pristine monoclinic HfO<sub>2</sub>(001), surface Hf atom (bonded to 6 O and H; 1.2 Å below the adsorbate-free surface's top heavy atom) beside intact adsorbed trisilylamine, coverage 0.95 × 10¹⁴ cm⁻² | r²SCAN ΔSCF on r²SCAN+rVV10 geometries (remark: its lab check passed, but had no case like this; the surface is metastable, as it has a lower form; its calibration, in a metal, may not carry over; at best metastable, as a reacted form is lower; a bond of the surface opens; less sure for a transition metal in a compound) | core-level Hf 4f7/2 binding energy (from the vacuum level of the adsorbate-free surface, calibrated to one measured line) 22.18 eV
CF<sub>3</sub>C(O)<sub>2</sub>CHC(CF<sub>3</sub>)O(ads) → CF<sub>3</sub>C(O)<sub>2</sub>CC(CF<sub>3</sub>)O(ads) + H(ads) on the Ir(100) surface | optB88-vdW//rev-vdW-DF2 (remark: not checked against measurements) | reaction energy (each species adsorbed separately) -0.12 eV
WC (P-6m2), P trapped at a vacancy of W, P next to 3 C and 1 W, including the vacancy's formation, P taken from PH3 with release of H2, removed W referred to the pure element | r²SCAN+rVV10 on rescaled r²SCAN geometries (remark: not checked against measurements) | solution energy (without zero-point energy) 5.57 eV | solution energy (with zero-point energy from r2SCAN) 5.38 eV
rupture of the silicon-silicon bond of SiH<sub>2</sub>-SiH<sub>2</sub> by the aqueous OH⁻ anion in the SiH<sub>2</sub>(SiH<sub>2</sub>)<sub>4</sub> ring used to model amorphous silicon, 3 additional explicit H₂O, etchant at 1 mol L⁻¹, associative reaction path | LC-ωPBE-D3(BJ)/SMD//B3LYP-D4 (remark: this method missed its lab check) | Gibbs energy of the product complex relative to the separated reactants (25 °C) -71.5 kJ/mol
a-InGaZnO (In:Ga:Zn = 1:3:2), In atom (with a share of the trapped electrons; neighbours O at 2.12, 2.15, 2.21 and 2.23 Å; nearest metal In at 2.74 Å; 3.24 Å from the defect) at interstitial H (charge -1; as a hydroxyl; nearest metals Ga at 2.3 Å, Zn at 2.5 Å, Zn at 3.0 Å, In at 3.2 Å and Zn at 3.4 Å) | LAK ΔSCF on r²SCAN geometries (remark: not checked against measurements; a learned potential made the glass; metals trap two of the electrons, and in HSE06 such forms are almost never as stable as charge +1; without the cell's charged background, about 0.2 eV higher per unit of positive charge) | core-level In 3d binding-energy shift (relative to its element's mean in the defect-free film) -0.65 eV
Ru(0001) with one hcp-bound O atom per four top-layer Ru atoms (2×2 periodicity), C atom (in C2H6In; bonded to 3 H and In; one of 2 alike) of the adsorbed product of the step InMe3 → InMe2* + Me*, coverage 0.99 × 10¹⁴ cm⁻² | r²SCAN on r²SCAN+rVV10 geometries (remark: the product may have lower forms) | Bader charge of C (ground state) -0.39 e | Bader charge of C (with the core hole, counting its charge) -1.22 e | adsorbate's gain of Bader electrons with the core hole (which overstates the charge transfer) 0.51
H-terminated Si(110) (one H per surface Si) after addition of 3.2 HCl per nm², recoil ejection of Cl from the surface, momentum imparted along the outward normal to the topmost atom, Cl, held to the surface by 1 Cl-Si bond, 1.25 nm² surface cell at 0 K | PBEsol on r²SCAN geometries (remark: the same calculation in r2SCAN missed its lab check on differences between elements' cohesive energies) | frozen-atom removal energy (to take neutral Cl far away with every atom frozen) 4.76 eV
MgZn7Se8 (F-43m), Zr on Zn's site, an ordered alloy, on the 4b site with 4 Se neighbours at a mean 2.47 Å | DD-RSH-CAM | emission width at 300 K (hole capture at charge +1) 0.33 eV